Calculated properties

DFT (LDA) run on In2NP (P3m1), P3m1 order with 50% unlike pairs (remark: doubtful: it includes the strain energy of another functional's geometry) finished: energy relative to the P3m1 ordering with 25% unlike pairs = 17.65 meV per atom
DFT (LDA) run on GaAlN2 (P3m1), P3m1 order with 12% unlike pairs (remark: doubtful: it includes the strain energy of another functional's geometry) finished: energy relative to the P3m1 ordering with 25% unlike pairs = -0.683 meV per atom
RPA@r2SCAN run on Ti2Si2MoC5 (P3m1), 0% unlike-species pairs, P3m1 ordering finished: energy relative to the P3m1 ordering with 25% unlike pairs = 36.77 meV per atom
SevenNet-0 (machine-learned potential) run on Ga2PSb (P3m1), 12% unlike-species pairs, P3m1 ordering finished: energy relative to the P3m1 ordering with 25% unlike pairs = -1.237 meV per atom